We ran PBEsol on the strontium zirconium iron oxide Sr₂ZrFeO₆ [Fm3̄m] and found that its DOS within ~0.2 eV of E_F is 0.360 states/eV per atom, its spin polarisation near the Fermi level is -99.99 % and its maximum atom-resolved spin moment is 1.685 μ_B.
We ran optB88-vdW on PbSn [P4/mmm] (remark: doubtful) and found that its DOS within ~0.2 eV of E_F is 0.665 states/eV per atom and its Fermi-surface average of v_F is 11.17 10⁵ m/s.
We ran WC on ZrPt3Si4 [Pm] (-1.5% biaxial strain in the (001) plane) and found that its DOS within ~0.2 eV of E_F is 0.511 states/eV per atom.
We ran PBEsol on the zirconium chromium nitride ZrCrN₂ [P3̄m1] (remark: not the ground state) and found that its DOS within ~0.2 eV of E_F is 0.366 states/eV per atom, its spin polarisation near the Fermi level is 46.71 % and its maximum atom-resolved spin moment is 2.217 μ_B.
When the molybdenum rhenium sulfide MoReS₄ [R3m] (pressure: 3 GPa) is calculated with revTPSS, the DOS within ~0.2 eV of E_F is 0.667 states/eV per atom.
When a sheet of ZrSnSe4 (on the lattice of ZrSnS4) is calculated with r2SCAN, the DOS within ~0.2 eV of E_F is 0.138 states/eV per atom.
When rhombohedral Ni₃S₂ ((0001) in-plane biaxial strain of -3%) is calculated with LDA (VWN), the DOS within ~0.2 eV of E_F is 0.409 states/eV per atom.
We ran PBEsol on ordered Hf₀.₂₅Zr₀.₇₅Si [Pm] (constrained to the HfTi₃Si₄ lattice) and found that its DOS within ~0.2 eV of E_F is 0.217 states/eV per atom.
We ran PBE+SOC on Se [Pm3̄m] ((001) in-plane biaxial strain of +1.2%) and found that its DOS within ~0.2 eV of E_F is 0.545 states/eV per atom, its Fermi-surface average of v_F is 14.21 10⁵ m/s and its ⟨σ_∥⟩ (tension positive) is 1.622 GPa.
We ran PBE on the tin lead germanide SnPbGe₂ [Pmm2] (shear strain of +4.5% between the [010] and [100] directions) and found that its DOS within ~0.2 eV of E_F is 0.191 states/eV per atom and its Fermi-surface average of v_F is 5.644 10⁵ m/s.
When the Li-Mg compound LiMg₃ [Fm3̄m] is calculated with AM05, the DOS within ~0.2 eV of E_F is 0.310 states/eV per atom and the Fermi-surface average of v_F is 10.38 10⁵ m/s.
We ran r2SCAN on ZrTi2VSi4 [Pmmm] (at 20 GPa) and found that its DOS within ~0.2 eV of E_F is 0.501 states/eV per atom.
When the tantalum molybdenum nitride TaMoN [P4/nmm] ([100] axis strained uniaxially by +1.6%) is calculated with PBE, the DOS within ~0.2 eV of E_F is 0.268 states/eV per atom, the elastic strain energy is 4.165 meV atom⁻¹ and the uniaxial tensile stress (negative in compression) is 6.689 GPa.
When the Ir-Rh-Sn compound IrRh₂Sn [I4/mmm] (uniaxial [001] strain of +3.6%, laterally clamped) is calculated with PBE, the DOS within ~0.2 eV of E_F is 1.307 states/eV per atom, the Fermi-surface average of v_F is 2.026 10⁵ m/s, the elastic strain energy is 19.17 meV atom⁻¹ and the uniaxial tensile stress (negative in compression) is 10.43 GPa.
We ran PBEsol on the gold lead hafnium oxide Au₂PbHfO₄ [P3̄m1] (remark: doubtful) and found that its DOS within ~0.2 eV of E_F is 0.175 states/eV per atom.
We ran PBEsol+SOC on L12 Pt₃Ga ([001] axis strained uniaxially by +4.5%) and found that its DOS within ~0.2 eV of E_F is 0.667 states/eV per atom and its Fermi-surface average of v_F is 3.146 10⁵ m/s.
When Heusler LaAg₂In (+3% equibiaxial strain in (110), other strain components zero) is calculated with LDA, the DOS within ~0.2 eV of E_F is 0.463 states/eV per atom and the Fermi-surface average of v_F is 5.732 10⁵ m/s.
When Hf₂CSi [Pmmn] is calculated with r2SCAN, the DOS within ~0.2 eV of E_F is 0.217 states/eV per atom.
When SnGe5Si2 [P3m1] (-1% uniaxial strain along [0001]) is calculated with r2SCAN, the DOS within ~0.2 eV of E_F is 0.053 states/eV per atom, the elastic strain energy is 1.256 meV atom⁻¹ and the uniaxial tensile stress (negative in compression) is -1.598 GPa.
When the barium titanium hafnium oxide BaTi₂HfO₆ [P4/mmm] is calculated with r2SCAN, the DOS within ~0.2 eV of E_F is 0.474 states/eV per atom.
When Ti3IrSi4 [Pm] (-1% uniaxial strain along [001]) is calculated with LDA, the DOS within ~0.2 eV of E_F is 0.539 states/eV per atom, the elastic strain energy is 0.589 meV atom⁻¹ and the uniaxial tensile stress (negative in compression) is -1.382 GPa.
When NbTiSiGe [Pm] is calculated with r2SCAN+rVV10, the DOS within ~0.2 eV of E_F is 0.513 states/eV per atom.
We ran LDA on the niobium arsenide Nb₅As₄ [I4/m] and found that its DOS within ~0.2 eV of E_F is 0.426 states/eV per atom.
When CrPtS4 [P2/m] is calculated with r2SCAN, the DOS within ~0.2 eV of E_F is 0.383 states/eV per atom, the spin polarisation near the Fermi level is 21.74 % and the maximum atom-resolved spin moment is 2.826 μ_B.